At the HSE06 ΔSCF on r2SCAN geometries level, a Zn atom (neighbours O at 1.84, 1.90 and 2.02 Å; nearest metal Zn at 2.88 Å; 2.37 Å from the defect) at an O vacancy (charge +2; the missing O was bonded to 1 In, 1 Ga and 1 Zn; nearest metals Zn at 2.4 Å, In at 2.5 Å, Ga at 2.7 Å, Zn at 3.0 Å and In at 3.2 Å) in low-density a-InGaZnO4 model with ρ = 5.53 g·cm⁻³ (remark: not checked against measurements; a learned potential made the glass; without the cell's charged background, about 0.2 eV higher per unit of positive charge) shows a Zn 2p XPS binding energy shift vs. the mean over Zn atoms in the defect-free film of 1.19 eV.